Computed values

When the Rb₂La₂S₃ (0001) surface (R-3m) is calculated with r2SCAN+rVV10, the E_surf is 0.2 J/m2.
We ran r2SCAN on the Ca₄AlTaO₈ (1 1 0) surface (P2₁/c) and found that its E_surf is 1.3 J/m2.
When the KNbTe₂ (0001) surface (P-6m2) is calculated with r2SCAN+rVV10, the E_surf is 0.6 J/m2.
When the Al₂Te₃ (1 1 0) surface (Cc) is calculated with r2SCAN+rVV10 (remark: may be polar), the E_surf is 0.6 J/m2.
When the (211) surface of La8Pd9Se12 (I-42d) is calculated with r2SCAN (remark: may be polar), the E_surf is 0.7 J/m2.
We ran r2SCAN on the NiAl₂O (0 0 1) surface (I-4m2) (treated as non-magnetic) and found that its E_surf is 0.1 J/m2.
When the (001) surface of Ag2CdSnSe2S2 (P21) is calculated with r2SCAN+rVV10, the E_surf is 0.5 J/m2.
When the (01-12) surface of ZnWN2 (R3m) is calculated with r2SCAN (remark: may be polar), the E_surf is 2.1 J/m2.
When the Ni₂ZrSi (10-13) surface (P6₃/mmc) is calculated with r2SCAN, the E_surf is 2.2 J/m2.
We ran r2SCAN on the La₂Y₅Hf₆N₁₅ (0 1 0) surface (Cm) and found that its E_surf is 2.1 J/m2.
When the SrLa₅ZnW₂O₁₃Cl₅ (0 1 0) surface (P-1) is calculated with r2SCAN+rVV10, the E_surf is 0.8 J/m2.
When the TaW₂Mo (1 1 -1) surface (C2/m) is calculated with r2SCAN, the E_surf is 3.3 J/m2.
When the Ba₂P (10-17) surface (R-3m) is calculated with r2SCAN, the E_surf is 0.3 J/m2.
We ran r2SCAN on the SrNd₂Os₃Si₉ (1 0 0) surface (Fmm2) and found that its E_surf is 1.4 J/m2.
When the (101) surface of Bi12RhTa2ReO28 (P1) is calculated with r2SCAN, the E_surf is 0.5 J/m2.
We ran r2SCAN on the Pd₅Sb₃ (2 2 -1) surface (C2/c) (remark: perhaps lowered by a distortion) and found that its E_surf is 0.7 J/m2.
We ran r2SCAN on the Li₂UMo₂O₁₀ (1 0 0) surface (P-1) and found that its E_surf is 0.2 J/m2.
We ran r2SCAN+rVV10 on the Rb₁₆K₁₆NaO₈Cl₁₅ (0 1 0) surface (P2) and found that its E_surf is 0.1 J/m2.
When the Rb₃₂ThTi₇O₃₂ (1 0 0) surface (P1) is calculated with r2SCAN, the E_surf is 0.4 J/m2.
When the V₃Re₄Al (1 1 0) surface (I4/mmm) is calculated with r2SCAN, the E_surf is 3.5 J/m2.
We ran r2SCAN on the Co₃Ga (11-20) surface (P6₃/mmc) and found that its E_surf is 1.7 J/m2.
When the Zr₂Ag₂Al (0 0 1) surface (P4mm) is calculated with r2SCAN, the E_surf is 1.0 J/m2.
When the ordered Mg₀.₂₅Cd₀.₇₅Te (1 0 2) surface (I-42m) is calculated with r2SCAN+rVV10, the E_surf is 0.4 J/m2.
We ran r2SCAN on the LaMnTi₂O₆ (1 0 0) surface (P4₂/nmc) and found that its E_surf is 1.3 J/m2.